First-principles data

DFT-PBEsol predicts that Al1 Li2 Pt1 (space group F-43m) has a phonon-limited resistivity along the most conductive direction at room temperature, including spin-orbit coupling of 7.57 μΩ·cm, a ρ_max/ρ_min over crystal directions (SOC included) of 1, a Ziman electron-phonon resistivity at 77 K with SOC of 1.09 μΩ·cm, a phonon-limited (1/ρ)(dρ/dT) at room temperature (with SOC) of 0.39 % per K, a Drude electron collision time at room temperature with spin-orbit effects included of 12.9 fs and a plasma frequency (PBEsol+SOC) of 7.07 eV. DFT-PBEsol predicts that Li2PtH2 (space group Immm) has a phonon-limited resistivity along the most conductive direction at room temperature, including spin-orbit coupling of 4.30 μΩ·cm, a ρ_max/ρ_min over crystal directions (SOC included) of 21.85, a Ziman electron-phonon resistivity at 77 K with SOC of 1.04 μΩ·cm, a phonon-limited (1/ρ)(dρ/dT) at room temperature (with SOC) of 0.455 % per K, a Drude electron collision time at room temperature with spin-orbit effects included of 40.8 fs and a plasma frequency (PBEsol+SOC) of 4.00 eV. DFT-PBEsol predicts that B1 Be1 Ta1 (space group P-6m2) has a phonon-limited resistivity along the most conductive direction at room temperature, including spin-orbit coupling of 11.11 μΩ·cm, a ρ_max/ρ_min over crystal directions (SOC included) of 1.07, a Ziman electron-phonon resistivity at 77 K with SOC of 1.15 μΩ·cm, a phonon-limited (1/ρ)(dρ/dT) at room temperature (with SOC) of 0.47 % per K, a Drude electron collision time at room temperature with spin-orbit effects included of 125.1 fs and a plasma frequency (PBEsol+SOC) of 1.86 eV. DFT-PBEsol gives Ir2 Mg1 Sc1 (space group Fm-3m) a phonon-limited resistivity along the most conductive direction at room temperature, including spin-orbit coupling of 5.41 μΩ·cm, a ρ_max/ρ_min over crystal directions (SOC included) of 1, a Ziman electron-phonon resistivity at 77 K with SOC of 0.94 μΩ·cm, a phonon-limited (1/ρ)(dρ/dT) at room temperature (with SOC) of 0.359 % per K, a Drude electron collision time at room temperature with spin-orbit effects included of 22.7 fs and a plasma frequency (PBEsol+SOC) of 6.32 eV. DFT-PBEsol predicts that Tl1 Zr1 (space group P4/mmm) has a phonon-limited resistivity along the most conductive direction at room temperature, including spin-orbit coupling of 13.01 μΩ·cm, a ρ_max/ρ_min over crystal directions (SOC included) of 2.74, a Ziman electron-phonon resistivity at 77 K with SOC of 3.01 μΩ·cm, a phonon-limited (1/ρ)(dρ/dT) at room temperature (with SOC) of 0.352 % per K, a Drude electron collision time at room temperature with spin-orbit effects included of 11.0 fs and a plasma frequency (PBEsol+SOC) of 5.20 eV. DFT-PBEsol predicts that Al1 Ir1 Li1 Pt1 (space group F-43m) has a phonon-limited resistivity along the most conductive direction at room temperature, including spin-orbit coupling of 2.94 μΩ·cm, a ρ_max/ρ_min over crystal directions (SOC included) of 1, a Ziman electron-phonon resistivity at 77 K with SOC of 0.47 μΩ·cm, a phonon-limited (1/ρ)(dρ/dT) at room temperature (with SOC) of 0.38 % per K, a Drude electron collision time at room temperature with spin-orbit effects included of 35.7 fs and a plasma frequency (PBEsol+SOC) of 6.83 eV. DFT-PBEsol predicts that Al2 Os1 Rh1 (space group Fm-3m) has a phonon-limited resistivity along the most conductive direction at room temperature, including spin-orbit coupling of 3.82 μΩ·cm, a ρ_max/ρ_min over crystal directions (SOC included) of 1, a Ziman electron-phonon resistivity at 77 K with SOC of 0.48 μΩ·cm, a phonon-limited (1/ρ)(dρ/dT) at room temperature (with SOC) of 0.39 % per K, a Drude electron collision time at room temperature with spin-orbit effects included of 33.4 fs and a plasma frequency (PBEsol+SOC) of 6.19 eV. DFT-PBEsol gives Os1 Ta2 W1 (space group Fm-3m) a phonon-limited resistivity along the most conductive direction at room temperature, including spin-orbit coupling of 11.27 μΩ·cm, a ρ_max/ρ_min over crystal directions (SOC included) of 1, a Ziman electron-phonon resistivity at 77 K with SOC of 1.61 μΩ·cm, a phonon-limited (1/ρ)(dρ/dT) at room temperature (with SOC) of 0.36 % per K, a Drude electron collision time at room temperature with spin-orbit effects included of 32.7 fs and a plasma frequency (PBEsol+SOC) of 3.64 eV. DFT-PBEsol gives thorium monotelluride (space group Pm-3m) a phonon-limited resistivity along the most conductive direction at room temperature, including spin-orbit coupling of 8.41 μΩ·cm, a ρ_max/ρ_min over crystal directions (SOC included) of 1, a Ziman electron-phonon resistivity at 77 K with SOC of 1.61 μΩ·cm, a phonon-limited (1/ρ)(dρ/dT) at room temperature (with SOC) of 0.35 % per K, a Drude electron collision time at room temperature with spin-orbit effects included of 36.2 fs and a plasma frequency (PBEsol+SOC) of 4.01 eV. DFT-PBEsol gives Ir1 Li1 (space group P63/mmc) a phonon-limited resistivity along the most conductive direction at room temperature, including spin-orbit coupling of 10.38 μΩ·cm, a ρ_max/ρ_min over crystal directions (SOC included) of 166.51, a Ziman electron-phonon resistivity at 77 K with SOC of 2.63 μΩ·cm, a phonon-limited (1/ρ)(dρ/dT) at room temperature (with SOC) of 0.357 % per K, a Drude electron collision time at room temperature with spin-orbit effects included of 10.1 fs and a plasma frequency (PBEsol+SOC) of 5.58 eV.